Calculated properties

NbCrSi (P-62m) / r2SCAN meta-GGA / density 6.53 g/cm³ / cohesive energy 5.33 eV/atom / states at Fermi level 0.48 per eV per atom; vs observed: density 6.6 g/cm³ (Fe2P type, direct density measurement)
KAgO (I4/mmm) / r2SCAN+rVV10 / density 4.21 g/cm³ / energy above competing phases -26 meV/atom / cohesive energy 3.20 eV/atom; vs observed: KAgO (tetragonal, I-4): density 4.04 g/cm³ (X-ray density)
Al3Ni2Y (P6/mmm) / r2SCAN+rVV10 / density 5.11 g/cm³ / energy above competing phases 25 meV/atom / cohesive energy 4.89 eV/atom / states at Fermi level 0.47 per eV per atom
BiIn2La2 (P6_3/mmc) / r2SCAN+rVV10 / density 7.23 g/cm³ / energy above competing phases 111 meV/atom / cohesive energy 4.08 eV/atom / states at Fermi level 0.71 per eV per atom
delafossite RhCuO2 (R-3m) / r2SCAN meta-GGA / density 7.04 g/cm³ / energy above competing phases -39 meV/atom / cohesive energy 4.56 eV/atom
CoLi2NaF6 (P1) / r2SCAN+U / density 3.29 g/cm³
TcScK2O6 (Fm-3m) / r2SCAN meta-GGA / density 4.16 g/cm³ / energy above competing phases 80 meV/atom / cohesive energy 5.16 eV/atom
GaCa3N (Pm-3m) / r2SCAN meta-GGA / density 2.96 g/cm³ / energy above competing phases 49 meV/atom / cohesive energy 3.48 eV/atom / states at Fermi level 0.61 per eV per atom
Li2SO4·H2O (P1) / DFT (PBEsol) / density 2.08 g/cm³; vs observed: Li2SO4(H2O) (P21): density 2.06 g/cm³ (given as specific gravity)
SrPb (Cmcm) / r2SCAN meta-GGA / density 6.70 g/cm³ / cohesive energy 3.03 eV/atom / states at Fermi level 0.34 per eV per atom
K2ZnH4 (potassium tetrahydridozincate) (F-43m) / r2SCAN+rVV10 / density 2.31 g/cm³ / energy above competing phases 157 meV/atom / cohesive energy 2.02 eV/atom
V3Th2KO12 (C2/c) / r2SCAN meta-GGA / density 5.86 g/cm³ / energy above competing phases 10 meV/atom / cohesive energy 6.49 eV/atom
Ni2RaGe (P6_3/mmc) / r2SCAN meta-GGA / density 8.07 g/cm³ / energy above competing phases 59 meV/atom / cohesive energy 3.94 eV/atom / states at Fermi level 0.79 per eV per atom
ZrIBr (P-6m2) / r2SCAN+rVV10 / density 5.92 g/cm³ / energy above competing phases 39 meV/atom / cohesive energy 4.21 eV/atom
IrCeSb (P6_3mc) / r2SCAN meta-GGA / density 10.98 g/cm³ / energy above competing phases 69 meV/atom / states at Fermi level 0.16 per eV per atom
TeO2 (P21/c) / r2SCAN meta-GGA / density 5.50 g/cm³ / energy above competing phases -60 meV/atom / cohesive energy 3.70 eV/atom; vs observed: TeO2 (P41212): cohesive energy 3.57 eV per atom (heats of formation); TeO2 (α (paratellurite), P41212): density 6 g/cm³ (single crystal)
TaSiSb (P4/nmm) / r2SCAN meta-GGA / density 10.06 g/cm³ / energy above competing phases 71 meV/atom / cohesive energy 5.34 eV/atom / states at Fermi level 0.20 per eV per atom
L12 ZnPt3 (Pm-3m) / r2SCAN meta-GGA / density 18.17 g/cm³ / energy above competing phases -5 meV/atom / states at Fermi level 0.97 per eV per atom
Na3Br3Cl2O4 (C2/m) / r2SCAN meta-GGA / density 2.93 g/cm³ / energy above competing phases 280 meV/atom / cohesive energy 2.50 eV/atom
AuZnLiCl4 (P2) / r2SCAN+rVV10 / density 4.08 g/cm³ / cohesive energy 2.98 eV/atom
InPd2Li (Fm-3m) / r2SCAN meta-GGA / density 8.95 g/cm³ / energy above competing phases 12 meV/atom / cohesive energy 3.67 eV/atom / states at Fermi level 0.39 per eV per atom
AlB2-type tantalum diboride (P6/mmm) / r2SCAN meta-GGA / density 12.30 g/cm³ / energy above competing phases 66 meV/atom / cohesive energy 7.42 eV/atom / states at Fermi level 0.31 per eV per atom; vs observed: density 12.38 g/cm³, cohesive energy 7.37 eV per atom (hexagonal, atomization energy from thermochemical data at 298 K)
LiKO (Cmce) / r2SCAN+rVV10 / density 2.41 g/cm³ / energy above competing phases 7 meV/atom / cohesive energy 3.40 eV/atom
ZnMn3N antiperovskite / r2SCAN meta-GGA / density 6.59 g/cm³
Th4GeAs3 (Pm-3m) / DFT (PBEsol) / density 9.60 g/cm³ / states at Fermi level 0.54 per eV per atom
NiAs-type platinum monobismuthide (P6_3/mmc) / vdW-DF-cx / density 14.73 g/cm³ / energy above competing phases -57 meV/atom / states at Fermi level 0.47 per eV per atom
layered lithium cobalt oxide / r2SCAN meta-GGA / density 5.12 g/cm³ / energy above competing phases -53 meV/atom / cohesive energy 4.75 eV/atom; vs observed: density 5.05 g/cm³ (layered rhombohedral)
ZrS3C2N2 (C2/m) / r2SCAN+rVV10 / density 2.31 g/cm³ / energy above competing phases 355 meV/atom / cohesive energy 5.40 eV/atom
LiB3N3I (P3) / rev-vdW-DF2 / density 2.91 g/cm³
Zr3GeO8 (I-42m) / r2SCAN meta-GGA / density 5.97 g/cm³ / energy above competing phases 2 meV/atom / cohesive energy 6.91 eV/atom
ZrO2 (Pnma) / DFT (PBE) / density 5.60 g/cm³ / energy above competing phases 21 meV/atom / cohesive energy 7.55 eV/atom; vs observed: ZrO2 (phase not stated): density 5.9 g/cm³ (ceramic, printed as specific gravity), cohesive energy 7.573 eV per atom (heats of formation)
AgRb2I3 (P-62m) / r2SCAN meta-GGA / density 3.74 g/cm³ / energy above competing phases 64 meV/atom / cohesive energy 2.56 eV/atom; vs observed: AgRb2I3 (K2AgI3 type, Pnma): density 4.23 g/cm³ (single crystal, measured density)